With RPBE//r2SCAN+rVV10, we obtain for the etch step (*O)TiF3 + H2O(g) → *OH + TiF3(OH)(g) (H2O breaking the last Ti-O back bond; once the site has reacted with 2 HF; Ti in place of the reacting Si atom; the site also has a dative bond to *OH) on α-cristobalite SiO2(101) with 4.9 single silanols per nm² (1.63 nm² cell) (remark: r2SCAN+rVV10 missed its lab check on barriers; a higher saddle may lie on the way; the saddle covers only a later part of the step; the saddle covers only part of the step) an energy barrier for the back reaction from the adsorbed product complex of 1.10 eV.